Relaxed structures from a DFT study of S on N's site next to a vacancy of N in AlN (P63mc)

They can include metastable forms and reference structures, such as a clean host or a free molecule. Learned potentials proposed many of the starting structures, and made any amorphous part.

A periodic cell (Al150N148S, charge +1, net moment 1 μB), relaxed in HSE06:
299
Lattice="15.5237 0 0 -7.7618 13.4439 0 0 0 14.9044" pbc="T T T"
Al 9.317 1.79 0.001
Al -1.555 4.48 0
Al 10.869 4.479 -0.001
Al 1.556 9.862 0.001
Al -3.103 12.547 0
Al 0.004 12.543 0.005
Al 3.105 12.55 -0.001
N 4.659 4.45 1.842
N 3.073 7.203 1.837
N 6.249 7.191 1.831
N 0.003 1.798 1.896
N 3.106 1.791 1.894
N 6.215 1.785 1.899
N 9.316 1.789 1.9
N 12.418 1.79 1.896
N -1.554 4.48 1.898
N 1.559 4.489 1.895
N 7.759 4.483 1.898
N 10.865 4.479 1.897
N -3.106 7.172 1.894
N -0.01 7.171 1.89
N 9.322 7.173 1.892
N 1.574 9.842 1.921
N -4.651 9.863 1.893
N -1.552 9.861 1.892
N 4.703 9.877 1.852
N 7.783 9.869 1.884
N -3.1 12.548 1.898
N 0.011 12.533 1.907
N 3.105 12.541 1.9
N -6.202 12.552 1.89
N 6.219 12.556 1.891
Al 4.66 6.281 2.102
Al 3.168 8.988 2.44
Al 1.551 0.897 2.476
Al 4.658 0.893 2.481
Al 7.77 0.884 2.481
Al 10.868 0.892 2.483
Al 13.974 0.903 2.48
Al 0 3.589 2.483
Al 3.102 3.58 2.472
Al 6.213 3.576 2.471
Al 9.316 3.581 2.483
Al 12.418 3.581 2.482
Al -1.56 6.272 2.48
Al 1.539 6.283 2.473
Al 7.775 6.276 2.467
Al 10.872 6.271 2.477
Al -3.104 8.963 2.48
Al -0.009 8.96 2.48
Al 6.241 8.972 2.454
Al 9.327 8.967 2.475
Al -1.551 11.649 2.484
Al 1.562 11.635 2.498
Al -4.653 11.654 2.479
Al 4.669 11.664 2.466
Al 7.771 11.661 2.471
N 1.541 0.89 4.375
N 4.656 0.895 4.384
N 7.777 0.869 4.38
N 10.863 0.879 4.381
N 13.969 0.898 4.378
N 3.082 3.546 4.379
N -0.004 3.584 4.383
N 6.222 3.553 4.38
N 9.31 3.578 4.383
N 12.413 3.575 4.38
N -1.582 6.264 4.378
N 1.477 6.268 4.368
N 7.805 6.274 4.376
N 10.876 6.264 4.375
S 4.568 6.363 4.358
N -3.123 8.96 4.379
N -0.073 8.964 4.37
N 6.274 9.005 4.362
N 9.322 8.965 4.38
N 1.565 11.589 4.4
N -4.657 11.655 4.38
N -1.557 11.653 4.384
N 4.664 11.656 4.367
N 7.771 11.673 4.371
Al 4.687 9.862 4.903
Al -0.006 1.793 4.966
Al 3.084 1.757 4.969
Al 6.231 1.75 4.969
Al 9.318 1.782 4.968
Al 12.414 1.785 4.965
Al -1.562 4.475 4.966
Al 1.542 4.483 4.974
Al 7.768 4.476 4.975
Al 10.867 4.473 4.966
Al -3.114 7.17 4.968
Al -0.063 7.176 4.971
Al 9.359 7.172 4.967
Al 1.476 9.8 5.034
Al -4.656 9.866 4.969
Al -1.591 9.868 4.973
Al 7.805 9.907 4.967
Al -3.106 12.546 4.97
Al 0.006 12.522 4.973
Al 3.102 12.53 4.97
Al -6.205 12.554 4.966
Al 6.216 12.556 4.962
Al 4.647 4.241 5.063
Al 6.442 7.305 5.062
Al 2.722 7.445 5.108
N 4.629 9.84 6.817
N -0.004 1.79 6.863
N 3.1 1.792 6.868
N 6.209 1.791 6.866
N 9.311 1.79 6.865
N 12.415 1.79 6.863
N -1.558 4.48 6.864
N 1.549 4.484 6.874
N 4.655 4.456 6.907
N 7.757 4.483 6.873
N 10.863 4.48 6.864
N -3.112 7.172 6.866
N -0.015 7.172 6.874
N 3.073 7.181 6.937
N 6.233 7.184 6.904
N 9.314 7.171 6.865
N -4.664 9.862 6.866
N -1.568 9.861 6.871
N 1.518 9.883 6.926
N 7.757 9.864 6.864
N -6.212 12.549 6.863
N -3.109 12.549 6.867
N 3.098 12.546 6.865
N 6.204 12.542 6.859
N -0.008 12.55 6.868
Al 13.966 0.895 7.449
Al 4.648 11.649 7.436
Al 1.545 0.894 7.455
Al 4.654 0.894 7.456
Al 7.762 0.894 7.457
Al 10.866 0.896 7.452
Al -0.01 3.581 7.452
Al 3.083 3.574 7.485
Al 6.223 3.572 7.484
Al 9.317 3.58 7.453
Al 12.415 3.581 7.451
Al -1.567 6.27 7.458
Al 1.521 6.264 7.495
Al 4.65 6.276 7.453
Al 7.781 6.266 7.485
Al 10.868 6.27 7.456
Al -3.116 8.963 7.458
Al -0.028 8.962 7.48
Al 3.077 8.984 7.488
Al 6.201 8.985 7.469
Al 9.312 8.965 7.454
Al -4.66 11.654 7.454
Al -1.559 11.653 7.459
Al 1.54 11.672 7.473
Al 7.761 11.659 7.453
N 1.549 0.897 9.35
N 10.865 0.896 9.348
N 13.968 0.896 9.345
N -0.006 3.583 9.349
N 9.314 3.583 9.349
N 12.416 3.584 9.348
N 10.864 6.272 9.35
N 9.311 8.963 9.348
N 4.654 11.648 9.335
N -4.66 11.653 9.35
N 7.76 11.655 9.346
N 4.655 0.897 9.351
N 7.76 0.897 9.352
N 3.099 3.584 9.37
N 6.211 3.583 9.37
N -1.559 6.272 9.353
N 1.54 6.272 9.379
N 4.656 6.274 9.352
N 7.764 6.272 9.368
N -3.111 8.963 9.353
N -0.012 8.961 9.368
N 3.101 8.973 9.374
N 6.201 8.971 9.356
N -1.555 11.653 9.355
N 1.548 11.662 9.364
Al -0.005 1.791 9.936
Al 3.102 1.786 9.942
Al 6.208 1.786 9.944
Al 9.314 1.791 9.939
Al 12.417 1.792 9.935
Al -1.558 4.479 9.938
Al 1.54 4.475 9.949
Al 4.655 4.482 9.946
Al 7.768 4.476 9.946
Al 10.866 4.479 9.937
Al -3.109 7.17 9.939
Al 3.101 7.171 9.941
Al 6.207 7.172 9.939
Al 9.32 7.174 9.941
Al -4.66 9.862 9.937
Al -1.563 9.862 9.947
Al 1.539 9.868 9.942
Al 4.653 9.87 9.948
Al 7.765 9.866 9.933
Al -6.211 12.549 9.936
Al -3.108 12.548 9.939
Al 6.207 12.549 9.929
Al -0.006 12.552 9.946
Al 3.104 12.551 9.937
Al -0.016 7.171 9.951
N -0.001 1.793 11.832
N 3.105 1.788 11.835
N 6.21 1.787 11.837
N 9.314 1.791 11.836
N 12.418 1.793 11.832
N -1.555 4.481 11.834
N 1.546 4.478 11.838
N 4.657 4.484 11.849
N 7.767 4.477 11.835
N 10.866 4.481 11.834
N -3.107 7.171 11.835
N -0.009 7.174 11.842
N 3.106 7.171 11.846
N 6.209 7.17 11.842
N 9.32 7.174 11.832
N -4.656 9.862 11.832
N -1.556 9.862 11.841
N 1.546 9.863 11.836
N 4.659 9.869 11.836
N 7.769 9.864 11.825
N -6.208 12.55 11.831
N -3.105 12.548 11.835
N -0.002 12.549 11.841
N 3.104 12.549 11.833
N 6.21 12.551 11.826
Al 1.55 0.896 12.419
Al 4.657 0.894 12.423
Al 7.764 0.894 12.426
Al 10.867 0.897 12.421
Al 13.971 0.899 12.417
Al -0.007 3.583 12.423
Al 3.096 3.578 12.41
Al 6.218 3.578 12.411
Al 9.319 3.581 12.423
Al 12.418 3.584 12.42
Al -1.559 6.272 12.422
Al 1.54 6.271 12.409
Al 4.657 6.276 12.427
Al 7.774 6.27 12.406
Al 10.869 6.272 12.42
Al -3.107 8.963 12.421
Al -0.004 8.967 12.424
Al 3.101 8.976 12.404
Al 6.217 8.974 12.399
Al 9.319 8.966 12.416
Al -4.657 11.653 12.419
Al -1.554 11.654 12.425
Al 1.552 11.654 12.422
Al 4.659 11.664 12.416
Al 7.763 11.657 12.413
N 1.551 0.897 14.315
N 4.658 0.896 14.32
N 7.767 0.891 14.324
N 10.867 0.896 14.319
N 13.973 0.901 14.314
N -0.002 3.586 14.319
N 3.094 3.576 14.303
N 6.223 3.574 14.305
N 9.318 3.581 14.32
N 12.419 3.584 14.318
N -1.557 6.272 14.318
N 1.538 6.271 14.302
N 7.781 6.267 14.299
N 10.871 6.271 14.317
N -3.103 8.963 14.317
N 0.005 8.966 14.324
N 3.11 8.984 14.299
N 6.226 8.978 14.288
N 9.321 8.964 14.312
N 1.555 11.65 14.323
N -4.654 11.653 14.316
N -1.55 11.654 14.322
N 4.661 11.666 14.309
N 7.766 11.659 14.31
N 4.658 6.277 14.357
Al 4.658 4.438 14.85
Al 3.066 7.198 14.842
Al 6.254 7.194 14.841
Al 0 1.795 14.902
Al 3.102 1.786 14.899
Al 6.215 1.783 14.903
Al 12.42 1.792 14.902
Al 1.549 4.481 14.897
Al 7.768 4.478 14.897
Al -3.105 7.171 14.902
Al -0.011 7.171 14.899
Al 9.326 7.172 14.896
Al -4.652 9.862 14.9
Al -1.554 9.861 14.902
Al 4.675 9.873 14.862
Al 7.777 9.87 14.89
Al -6.205 12.55 14.898
Al 6.216 12.556 14.897

A periodic cell (Al150N148S), relaxed in HSE06:
299
Lattice="15.5237 0 0 -7.7618 13.4439 0 0 0 14.9044" pbc="T T T"
Al 0.001 1.797 -0.001
Al 3.105 1.79 -0.001
Al 6.217 1.783 0.004
Al 9.32 1.789 0.006
Al 12.421 1.791 0
Al -1.553 4.483 0.005
Al 10.87 4.48 0.002
Al -3.101 7.172 0.003
Al -0.003 7.175 -0.001
Al -1.546 9.861 0
Al 1.573 9.855 0.018
Al -3.099 12.547 0.004
Al 0.013 12.537 0.013
N 4.663 4.46 1.85
N 3.082 7.22 1.838
N 6.251 7.191 1.828
N 4.752 9.907 1.781
N 0.007 1.803 1.896
N 3.11 1.795 1.897
N 6.219 1.785 1.904
N 9.318 1.788 1.903
N 12.419 1.79 1.898
N -1.552 4.482 1.903
N 1.562 4.493 1.894
N 7.762 4.483 1.899
N 10.867 4.479 1.9
N -3.103 7.172 1.898
N -0.006 7.173 1.892
N 9.325 7.173 1.892
N 1.598 9.83 1.926
N -4.645 9.864 1.893
N -1.548 9.862 1.889
N 7.796 9.872 1.876
N -3.096 12.55 1.901
N 0.021 12.526 1.915
N 3.107 12.539 1.898
N -6.197 12.556 1.889
N 6.229 12.567 1.883
Al 4.656 6.298 2.134
Al 6.241 8.981 2.447
Al 1.554 0.9 2.478
Al 4.661 0.894 2.484
Al 7.774 0.877 2.486
Al 10.87 0.884 2.486
Al 13.978 0.904 2.481
Al 0.006 3.595 2.487
Al 3.104 3.587 2.476
Al 6.213 3.58 2.474
Al 9.317 3.579 2.486
Al 12.42 3.581 2.486
Al -1.551 6.277 2.489
Al 1.553 6.296 2.481
Al 7.774 6.279 2.468
Al 10.874 6.272 2.48
Al -3.097 8.965 2.484
Al 0.006 8.966 2.489
Al 3.249 9.022 2.525
Al 9.33 8.969 2.477
Al -1.545 11.646 2.489
Al 1.576 11.61 2.518
Al -4.65 11.655 2.481
Al 4.679 11.66 2.458
Al 7.774 11.662 2.468
N 1.544 0.892 4.377
N 4.656 0.897 4.387
N 7.778 0.862 4.384
N 10.861 0.873 4.383
N 13.972 0.899 4.379
N 3.083 3.545 4.382
N -0.007 3.577 4.385
N 6.221 3.554 4.382
N 9.31 3.575 4.386
N 12.412 3.573 4.383
N 1.467 6.242 4.368
N -1.581 6.266 4.386
N 7.803 6.271 4.376
N 10.874 6.262 4.378
S 4.536 6.386 4.383
N -3.136 8.961 4.382
N -0.118 8.973 4.365
N 6.302 9.004 4.351
N 9.327 8.966 4.38
N 1.565 11.557 4.421
N -4.657 11.657 4.382
N -1.563 11.657 4.388
N 4.677 11.671 4.358
N 7.777 11.676 4.368
Al 4.63 9.819 4.796
Al 6.232 1.75 4.97
Al -0.007 1.791 4.967
Al 3.085 1.76 4.972
Al 9.319 1.776 4.97
Al 12.413 1.779 4.964
Al -1.56 4.477 4.967
Al 1.538 4.48 4.977
Al 7.767 4.476 4.976
Al 10.866 4.472 4.967
Al -3.113 7.171 4.97
Al -0.049 7.192 4.975
Al 9.356 7.174 4.965
Al -4.661 9.867 4.971
Al -1.605 9.871 4.978
Al 7.803 9.907 4.963
Al -3.106 12.549 4.973
Al 0.014 12.506 4.978
Al 3.103 12.51 4.966
Al -6.205 12.555 4.965
Al 6.214 12.55 4.958
Al 4.645 4.257 5.062
Al 6.432 7.309 5.051
Al 1.474 9.723 5.085
Al 2.656 7.477 5.157
N 4.604 9.826 6.772
N -0.008 1.785 6.866
N 3.098 1.789 6.871
N 6.207 1.792 6.868
N 9.309 1.79 6.868
N 12.413 1.788 6.862
N 4.656 4.446 6.91
N -1.562 4.477 6.868
N 1.541 4.472 6.88
N 7.757 4.481 6.874
N 10.861 4.479 6.866
N -3.118 7.171 6.87
N -0.023 7.17 6.888
N 6.231 7.178 6.899
N 9.312 7.17 6.864
N -4.673 9.863 6.869
N -1.586 9.863 6.878
N 7.751 9.864 6.862
N -6.214 12.549 6.863
N 3.091 12.546 6.865
N 6.2 12.538 6.856
N -3.113 12.551 6.871
N -0.019 12.559 6.873
N 3.069 7.141 6.982
N 1.471 9.91 6.99
Al 10.865 0.891 7.449
Al 13.961 0.888 7.446
Al 6.176 8.986 7.439
Al 4.637 11.627 7.408
Al 7.755 11.657 7.447
Al 1.543 0.893 7.456
Al 4.653 0.895 7.458
Al 7.758 0.896 7.458
Al -0.015 3.576 7.455
Al 3.081 3.574 7.486
Al 6.222 3.57 7.485
Al 9.315 3.579 7.454
Al 12.413 3.579 7.451
Al -1.571 6.268 7.46
Al 1.512 6.253 7.508
Al 4.649 6.267 7.458
Al 7.776 6.267 7.48
Al 10.864 6.27 7.456
Al -3.126 8.963 7.462
Al -0.047 8.964 7.497
Al 3.047 8.974 7.451
Al 9.303 8.965 7.452
Al -4.664 11.654 7.455
Al -1.562 11.653 7.463
Al 1.528 11.684 7.485
N 10.864 0.899 9.347
N 13.965 0.895 9.343
N 12.413 3.582 9.349
N 6.195 8.971 9.338
N 9.308 8.961 9.346
N 4.65 11.645 9.319
N 7.76 11.655 9.341
N 1.548 0.897 9.351
N 4.654 0.898 9.355
N 7.757 0.9 9.356
N -0.01 3.58 9.353
N 3.097 3.583 9.373
N 6.211 3.581 9.371
N 9.313 3.583 9.351
N -1.567 6.268 9.358
N 1.527 6.263 9.391
N 4.662 6.266 9.358
N 7.765 6.271 9.365
N 10.861 6.271 9.351
N -3.118 8.962 9.359
N -0.029 8.956 9.384
N 3.095 8.972 9.359
N -4.662 11.653 9.352
N -1.558 11.654 9.361
N 1.543 11.676 9.377
Al -0.008 1.788 9.936
Al 3.1 1.786 9.945
Al 6.207 1.787 9.949
Al 9.313 1.79 9.94
Al 12.415 1.791 9.934
Al -1.561 4.477 9.94
Al 4.655 4.481 9.949
Al 7.766 4.477 9.946
Al 10.864 4.479 9.939
Al -3.113 7.169 9.942
Al 3.098 7.171 9.921
Al 6.206 7.173 9.93
Al 9.317 7.173 9.939
Al -4.665 9.861 9.938
Al 1.535 9.869 9.923
Al 4.644 9.865 9.929
Al 7.757 9.864 9.92
Al -6.214 12.548 9.935
Al -3.11 12.548 9.942
Al 6.201 12.545 9.916
Al 3.104 12.551 9.931
Al 1.537 4.472 9.954
Al -0.022 7.168 9.959
Al -1.569 9.862 9.955
Al -0.009 12.555 9.953
N -0.001 1.793 11.833
N 3.105 1.788 11.837
N 6.21 1.787 11.842
N 9.313 1.791 11.838
N 12.417 1.793 11.832
N -1.556 4.481 11.837
N 1.546 4.476 11.843
N 4.658 4.482 11.85
N 7.767 4.477 11.836
N 10.866 4.48 11.836
N -3.108 7.171 11.838
N -0.011 7.172 11.849
N 3.105 7.17 11.83
N 6.211 7.169 11.83
N 9.32 7.173 11.831
N -4.657 9.862 11.833
N -1.559 9.864 11.848
N 1.544 9.864 11.822
N 4.661 9.869 11.82
N 7.77 9.865 11.812
N -3.106 12.549 11.838
N -6.208 12.551 11.83
N -0.004 12.55 11.847
N 3.104 12.552 11.826
N 6.212 12.552 11.814
Al 1.549 0.896 12.42
Al 4.657 0.894 12.427
Al 7.764 0.893 12.432
Al 10.867 0.895 12.421
Al 13.97 0.897 12.414
Al -0.006 3.584 12.426
Al 3.097 3.58 12.415
Al 6.217 3.579 12.416
Al 9.318 3.581 12.425
Al 12.418 3.583 12.423
Al -1.558 6.273 12.428
Al 1.545 6.274 12.408
Al 4.655 6.279 12.419
Al 7.771 6.271 12.405
Al 10.868 6.273 12.423
Al -3.107 8.963 12.425
Al 0.001 8.969 12.425
Al 3.1 8.975 12.389
Al 6.219 8.972 12.384
Al 9.316 8.966 12.413
Al -4.657 11.653 12.42
Al -1.554 11.655 12.431
Al 1.554 11.65 12.419
Al 4.659 11.666 12.401
Al 7.761 11.656 12.406
N 1.553 0.899 14.316
N 4.66 0.897 14.323
N 7.768 0.889 14.33
N 10.868 0.897 14.319
N 13.976 0.904 14.311
N 0 3.589 14.321
N 3.098 3.579 14.307
N 6.223 3.575 14.31
N 9.319 3.581 14.322
N 12.42 3.585 14.321
N -1.554 6.273 14.322
N 1.545 6.276 14.301
N 4.66 6.28 14.344
N 7.782 6.267 14.298
N 10.872 6.271 14.319
N -3.1 8.963 14.319
N 0.012 8.969 14.324
N 3.117 8.986 14.276
N 6.238 8.973 14.265
N 9.325 8.964 14.308
N 1.559 11.646 14.32
N -4.652 11.654 14.316
N -1.547 11.656 14.325
N 4.664 11.678 14.285
N 7.768 11.66 14.302
Al 6.25 7.195 14.839
Al 4.685 9.879 14.83
Al 1.553 4.489 14.9
Al 4.66 4.451 14.856
Al 7.769 4.48 14.9
Al 3.074 7.21 14.855
Al 9.326 7.174 14.897
Al -4.649 9.862 14.902
Al 7.776 9.87 14.886
Al 3.108 12.545 14.902
Al -6.204 12.551 14.898
Al 6.216 12.556 14.892

A periodic cell (Al150N148S, charge -1, net moment 1 μB), relaxed in HSE06:
299
Lattice="15.5237 0 0 -7.7618 13.4439 0 0 0 14.9044" pbc="T T T"
Al 0.001 1.798 0.001
Al 6.214 1.782 -0.001
Al 9.319 1.789 0.007
Al 12.423 1.793 0.008
Al -1.543 4.486 0.002
Al 10.875 4.479 0.01
Al -3.086 7.167 0.011
Al 9.328 7.169 0.003
Al -4.653 9.858 0.007
Al -1.546 9.853 0
Al -6.21 12.548 0.001
Al -3.104 12.544 0.003
Al 0.002 12.541 0.006
Al 3.104 12.543 0.007
Al 6.207 12.548 0.005
N 1.565 4.449 1.822
N 4.667 4.44 1.822
N 3.113 7.195 1.753
N 6.252 7.181 1.832
N 0 1.794 1.898
N 3.109 1.783 1.886
N 6.216 1.783 1.897
N 9.319 1.792 1.903
N 12.423 1.796 1.904
N -1.541 4.489 1.901
N 7.766 4.48 1.9
N 10.876 4.48 1.907
N -3.08 7.168 1.911
N 0.025 7.159 1.881
N 9.331 7.169 1.902
N -4.655 9.858 1.903
N -1.554 9.859 1.888
N 1.548 9.857 1.884
N 4.655 9.85 1.89
N 7.765 9.86 1.895
N -6.21 12.546 1.896
N -3.106 12.544 1.897
N 0.002 12.543 1.901
N 3.104 12.545 1.904
N 6.206 12.547 1.901
Al 4.653 6.273 2.125
Al 1.553 0.898 2.479
Al 4.656 0.892 2.483
Al 7.769 0.887 2.485
Al 10.874 0.893 2.49
Al 13.976 0.9 2.488
Al 0.026 3.602 2.481
Al 3.098 3.586 2.474
Al 6.211 3.576 2.472
Al 9.324 3.584 2.489
Al 12.44 3.593 2.493
Al -1.501 6.285 2.509
Al 1.621 6.252 2.544
Al 7.775 6.275 2.473
Al 10.893 6.275 2.487
Al 0.004 8.946 2.502
Al 3.086 8.933 2.49
Al -3.094 8.964 2.49
Al 6.208 8.963 2.472
Al 9.318 8.964 2.485
Al -1.552 11.644 2.487
Al 1.552 11.635 2.495
Al 4.654 11.639 2.49
Al -4.657 11.651 2.486
Al 7.761 11.655 2.481
N 1.54 0.879 4.378
N 4.661 0.886 4.384
N 7.78 0.887 4.382
N 10.878 0.9 4.387
N 13.978 0.904 4.384
N 3.119 3.485 4.372
N 6.239 3.544 4.379
N 0.028 3.601 4.38
N 9.328 3.588 4.388
N 12.447 3.601 4.391
N -1.477 6.312 4.412
S 4.551 6.32 4.363
N 7.814 6.276 4.38
N 10.906 6.275 4.385
N -3.127 8.973 4.39
N 3.088 9.005 4.371
N 6.241 9 4.377
N 9.312 8.965 4.387
N -0.103 9.075 4.372
N -4.666 11.653 4.387
N -1.576 11.688 4.384
N 1.546 11.656 4.391
N 4.662 11.652 4.387
N 7.762 11.665 4.379
Al 1.615 4.576 4.925
Al 3.087 1.741 4.975
Al 0.009 1.814 4.966
Al 6.23 1.752 4.968
Al 9.325 1.79 4.969
Al 12.431 1.804 4.968
Al -1.506 4.513 4.979
Al 7.773 4.477 4.974
Al 10.889 4.484 4.971
Al -3.062 7.18 4.978
Al 2.505 7.228 5.003
Al 9.368 7.172 4.971
Al 1.511 9.835 4.974
Al 4.636 9.843 4.969
Al -4.665 9.863 4.976
Al -1.603 9.908 4.984
Al 7.777 9.894 4.971
Al -6.217 12.548 4.971
Al -0.001 12.539 4.97
Al 3.102 12.54 4.966
Al -3.117 12.553 4.975
Al 6.205 12.555 4.967
Al 4.651 4.229 5.054
Al 0.059 7.304 5.099
Al 6.411 7.289 5.056
N -0.007 1.789 6.865
N 3.1 1.779 6.874
N 6.211 1.787 6.869
N 9.314 1.793 6.868
N 12.416 1.794 6.867
N 4.662 4.443 6.906
N -1.561 4.487 6.88
N 1.547 4.455 6.888
N 7.762 4.48 6.874
N 10.865 4.482 6.87
N -3.137 7.177 6.875
N 3.101 7.184 6.922
N 6.241 7.182 6.906
N 9.311 7.171 6.869
N -4.67 9.864 6.875
N -1.588 9.892 6.885
N 1.529 9.871 6.888
N 4.656 9.862 6.872
N 7.758 9.864 6.871
N -6.217 12.548 6.87
N 6.206 12.549 6.867
N -3.119 12.556 6.874
N -0.009 12.553 6.872
N 3.101 12.551 6.867
N -0.127 7.225 7.021
Al -0.003 3.587 7.45
Al 1.499 6.299 7.376
Al 4.638 6.279 7.433
Al 4.651 11.653 7.447
Al 1.542 0.897 7.455
Al 4.652 0.897 7.459
Al 7.765 0.894 7.457
Al 10.868 0.896 7.452
Al 13.968 0.898 7.45
Al 3.077 3.574 7.475
Al 6.223 3.571 7.48
Al 9.32 3.582 7.455
Al 12.42 3.584 7.454
Al -1.608 6.274 7.5
Al 7.777 6.266 7.481
Al 10.859 6.274 7.46
Al -3.115 8.966 7.464
Al -0.037 9.002 7.498
Al 3.089 8.961 7.452
Al 6.201 8.981 7.476
Al 9.309 8.965 7.458
Al -4.665 11.655 7.459
Al -1.566 11.669 7.465
Al 1.547 11.656 7.453
Al 7.755 11.657 7.457
N 13.966 0.894 9.35
N 1.532 6.273 9.332
N 4.665 6.267 9.344
N 4.655 11.658 9.347
N 1.546 0.893 9.352
N 4.656 0.897 9.355
N 7.763 0.898 9.354
N 10.865 0.898 9.351
N -0.018 3.578 9.353
N 3.103 3.577 9.366
N 6.219 3.578 9.366
N 9.316 3.583 9.353
N 12.408 3.579 9.353
N -1.594 6.259 9.391
N 7.767 6.27 9.369
N 10.855 6.272 9.358
N -3.116 8.964 9.364
N -0.016 8.996 9.386
N 3.098 8.979 9.359
N 6.208 8.967 9.364
N 9.309 8.963 9.355
N -4.663 11.653 9.357
N -1.561 11.664 9.362
N 1.549 11.666 9.353
N 7.757 11.653 9.354
Al -0.007 1.792 9.935
Al 3.099 1.787 9.936
Al 6.21 1.785 9.943
Al 9.315 1.791 9.94
Al 12.416 1.791 9.939
Al -1.564 4.473 9.946
Al 1.538 4.489 9.907
Al 4.657 4.48 9.928
Al 7.769 4.476 9.945
Al 10.866 4.48 9.943
Al -0.018 7.174 9.898
Al 3.089 7.166 9.89
Al 6.204 7.168 9.933
Al 9.315 7.173 9.947
Al -4.663 9.861 9.944
Al 1.546 9.872 9.937
Al 4.649 9.866 9.931
Al 7.761 9.863 9.942
Al -6.215 12.549 9.94
Al 6.204 12.549 9.937
Al -3.112 12.551 9.944
Al -0.003 12.55 9.942
Al 3.102 12.55 9.937
Al -3.121 7.172 9.957
Al -1.567 9.871 9.954
N -0.004 1.785 11.831
N 3.103 1.78 11.827
N 6.211 1.784 11.836
N 9.315 1.791 11.839
N 12.417 1.791 11.838
N -1.56 4.475 11.838
N 1.544 4.473 11.808
N 4.663 4.475 11.827
N 7.77 4.476 11.836
N 10.867 4.481 11.842
N -3.114 7.174 11.848
N -0.012 7.175 11.806
N 3.107 7.169 11.809
N 6.215 7.171 11.834
N 9.32 7.173 11.841
N -4.662 9.861 11.84
N -1.565 9.865 11.846
N 1.546 9.869 11.829
N 4.66 9.868 11.823
N 7.766 9.862 11.835
N -6.212 12.546 11.837
N -3.109 12.547 11.84
N -0.002 12.549 11.838
N 3.104 12.55 11.835
N 6.207 12.548 11.836
Al 1.548 0.895 12.419
Al 4.655 0.894 12.422
Al 7.764 0.892 12.426
Al 10.868 0.894 12.427
Al 13.97 0.896 12.424
Al -0.005 3.582 12.407
Al 3.096 3.579 12.384
Al 6.217 3.577 12.406
Al 9.32 3.582 12.428
Al 12.42 3.583 12.43
Al -1.551 6.275 12.411
Al 1.539 6.272 12.369
Al 4.655 6.272 12.396
Al 7.771 6.27 12.41
Al 10.87 6.273 12.434
Al -3.109 8.964 12.432
Al -0.004 8.959 12.407
Al 3.101 8.97 12.384
Al 6.207 8.971 12.404
Al 9.314 8.964 12.427
Al -4.66 11.652 12.425
Al -1.555 11.653 12.427
Al 1.551 11.652 12.423
Al 4.655 11.653 12.423
Al 7.759 11.654 12.423
N 1.549 0.893 14.315
N 4.659 0.893 14.317
N 7.768 0.892 14.323
N 10.87 0.894 14.324
N 13.971 0.895 14.321
N -0.008 3.579 14.296
N 3.104 3.568 14.27
N 6.229 3.57 14.298
N 9.322 3.582 14.325
N 12.422 3.584 14.326
N -1.548 6.272 14.307
N 1.543 6.265 14.254
N 4.672 6.264 14.307
N 7.784 6.266 14.303
N 10.877 6.272 14.33
N -3.107 8.96 14.325
N 0.001 8.958 14.303
N 3.103 8.982 14.269
N 6.213 8.975 14.297
N 9.315 8.962 14.323
N -4.658 11.65 14.321
N -1.552 11.652 14.321
N 1.553 11.654 14.318
N 4.657 11.652 14.319
N 7.761 11.653 14.319
Al 4.658 4.44 14.835
Al 3.078 7.185 14.807
Al 6.242 7.185 14.843
Al 3.102 1.79 14.897
Al 1.554 4.478 14.861
Al 7.768 4.477 14.9
Al 0.013 7.161 14.901
Al 1.55 9.854 14.898
Al 4.649 9.854 14.898
Al 7.763 9.863 14.903
